First-principles data

crystal & system & functional & remark & Bader charge of the Au atom in charge state 0 [e] \\
\hline
GaSb & Au-for-Ga substitution & r2SCAN+rVV10 & this charge state isn't settled & -0.63 \\